DFT results

B4 zinc oxide, Ag(Zn) defect, q = -1 | DFT-HSE06 | distance from Ag to O (the 4 nearest O) 2.28 Å | stretching force constant between Ag and O (the 4 nearest O) 3.4 eV/Å²